We ran optB88-vdW//r²SCAN+rVV10 on the reaction O-H* + MoO2Cl2 → O-MoOCl2(OH)* at a full inhibitor layer of aniline (bound by aniline + OH* → C6H6N* + H2O; 3.9 per nm²), less one molecule per cell, on amorphous Ta2O5 surface with an OH density of 4.7 nm⁻² (1.27 nm² of surface per supercell) (remark: not checked against measurements; an unconfirmed saddle; one patch of a glass that a learned potential made; the slab has a lower form) and found that its transition-state energy (relative to the separated reactants) is 0.24 eV, its activation barrier (from the adsorbed state) is 0.94 eV and its shift of the transition-state energy by the inhibitor (inhibited less uninhibited surface, each at its best site) is 1.78 eV.
When the reaction Hf(NMe2)4 → C8H23HfN4* + H* (by C-H scission; Hf(NMe2)4 = tetrakis(dimethylamido)hafnium) at a full inhibitor layer of trichloro(propyl)silane (bound by Si(nPr)Cl3 → SiC3H7* + 3 Cl*; 1.3 per nm²) on bare (110) face of tungsten (1.48 nm² of surface per supercell) is calculated with r²SCAN+rVV10 (remark: not checked against measurements; the inhibitors move aside, over an unknown barrier), the transition-state energy (relative to the separated reactants) is -0.49 eV, the activation barrier (from the adsorbed state) is 1.07 eV, the shift of the transition-state energy by the inhibitor (inhibited less uninhibited surface, each at its best site) is 3.13 eV and the reaction energy (from the separated reactants to the adsorbed products) is -0.99 eV.
When the reaction Ru(tmm)(CO)3 → C7H5O3Ru* + H* (by C-H scission; Ru(tmm)(CO)3 = tricarbonyl(trimethylenemethane)ruthenium) at a full inhibitor layer of HCOOH (bound by HCOOH → CHO2* + ½ H2; 7.6 per nm²) on bare (0001) face of ruthenium (1.57 nm² of surface per supercell) is calculated with optB88-vdW//r²SCAN+rVV10 (remark: not checked against measurements; a higher saddle may lie on the way; an unconfirmed saddle; the inhibitors move aside, over an unknown barrier), the transition-state energy (relative to the separated reactants) is 2.55 eV, the activation barrier (from the adsorbed state) is 3.23 eV and the shift of the transition-state energy by the inhibitor (inhibited less uninhibited surface, each at its best site) is 5.27 eV.
We ran rev-vdW-DF2//r²SCAN+rVV10 on the reaction [C2H2N3]* + Mo(CO)6 → [C2H2N3]Mo(CO)5* + CO at a full inhibitor layer of 1,2,4-triazole (bound by triazole + OH* → C2H2N3* + H2O; 2.7 per nm²) on amorphous Al2O3 surface with an OH density of 7.2 nm⁻² (1.11 nm² of surface per supercell) (remark: not checked against measurements; an unconfirmed saddle; one patch of a glass that a learned potential made; the slab has a lower form) and found that its transition-state energy (relative to the separated reactants) is 0.99 eV and its activation barrier (from the adsorbed state) is 1.63 eV.
We ran rev-vdW-DF2//r²SCAN+rVV10 on the reaction [C5H4N]* + Hf(NEtMe)4 → NEtMe* + [C5H4N]Hf(NEtMe)3* (Hf(NEtMe)4 = tetrakis(ethylmethylamido)hafnium) at a full inhibitor layer of pyridine (bound by pyridine → C5H4N* + ½ H2; 4.7 per nm²) on bare (111) face of copper (1.48 nm² of surface per supercell) (remark: not checked against measurements; a surface atom is drawn up, over an unknown barrier; from a constrained structure, not a true saddle) and found that its transition-state energy (relative to the separated reactants) is 3.16 eV and its activation barrier (from the adsorbed state) is 3.80 eV.
We ran optB88-vdW//r²SCAN+rVV10 on the reaction [CHO2]* + Ru(tmm)(CO)3 → [CHO2]Ru(tmm)(CO)2* + CO (Ru(tmm)(CO)3 = tricarbonyl(trimethylenemethane)ruthenium) at a full inhibitor layer of HCOOH (bound by HCOOH → CHO2* + ½ H2; 5.6 per nm²) on TiN (100), bare (1.78 nm² of surface per supercell) (remark: not checked against measurements; from a constrained structure, not a true saddle) and found that its transition-state energy (relative to the separated reactants) is 1.67 eV and its activation barrier (from the adsorbed state) is 2.33 eV.
We ran ωB97M-V//r²SCAN+rVV10 on the reaction Hf(NEtMe)4 → HfC12H32N4(H)* (in which the surface's O-H bond parts, with what it took from the surface in brackets; Hf(NEtMe)4 = tetrakis(ethylmethylamido)hafnium) at a full inhibitor layer of butanethiol (bound by BuSH + OH* → C4H9S* + H2O; 3.3 per nm²), less one molecule per cell, on amorphous HfO2 with 6.7 OH per nm² (1.19 nm² cell) (remark: not checked against measurements; from a constrained structure, not a true saddle; one patch of a glass that a learned potential made) and found that its transition-state energy (relative to the separated reactants) is -1.17 eV, its activation barrier (from the adsorbed state) is 0.14 eV and its shift of the transition-state energy by the inhibitor (inhibited less uninhibited surface, each at its best site) is 0.48 eV.
When the reaction O-H* + MoO2Cl2 → O-MoO2Cl* + HCl at a full inhibitor layer of butyltrihydroxysilane (bound by Si(nBu)(OH)3 + H* → SiC4H11O2* + H2O; 2.8 per nm²), less one molecule per cell, on amorphous SiO2 surface with an OH density of 4.1 nm⁻² (1.45 nm² of surface per supercell) is calculated with ωB97M-V//r²SCAN+rVV10 (remark: not checked against measurements; one patch of a glass that a learned potential made; the slab has a lower form), the transition-state energy (relative to the separated reactants) is -0.47 eV, the activation barrier (from the adsorbed state) is 0.58 eV, the reaction energy (from the separated reactants to the adsorbed products) is -0.99 eV and the reaction energy (from the separated reactants to the separated products) is -0.57 eV.